Simulation summary

At the DFT (r2SCAN) level, interstitial Zn in C (space group Fd-3m) (neutral) shows a distance from Zn to C (the nearest C) of 1.72 Å, a stretching force constant between Zn and C (the nearest C) of 26.9 eV/Å², a distance from Zn to C (the 2nd nearest C) of 1.75 Å, a stretching force constant between Zn and C (the 2nd nearest C) of 28.2 eV/Å², a distance from Zn to C (the 3rd to 4th nearest C) of 1.80 Å and a stretching force constant between Zn and C (the 3rd to 4th nearest C) of 21.5 eV/Å².